When HfGeO4 (I41/a) is calculated with a search for surface states (r²SCAN), the calculated reach of empty surface states into the gap is 0.27 eV, the calculated reach of filled surface states into the gap is 0.18 eV and the calculated part of the gap that surface states fill is 0.45 eV. We ran a search for surface states (r²SCAN) on corundum-type Mg4Ta2O9 (remark: may differ on a face or cut of like energy) and found that its calculated reach of empty surface states into the gap is 0.01 eV, its calculated reach of filled surface states into the gap is 0.02 eV and its calculated part of the gap that surface states fill is 0.03 eV.